DFT results

* DyIrSi3 in I4mm: r2SCAN (remark: doubtful: the cells may be in different spin or electronic states, so their differences needn't come from the stated change) volume 17 Å³/atom
* Lu2O2Te in P-3m1, (10-10) in-plane biaxial strain of +1%: PET-OMat-S (machine-learned potential) volume 18 Å³/atom